First-principles data

* Zn3PbSn2As2P4 (I212121): GGA-PBEsol (remark: doubtful: it includes the strain energy of another functional's geometry) mixing energy relative to Zn3PbSn2P6 and Zn3PbSn2As6 in the P-4m2 structure 1.142 meV atom⁻¹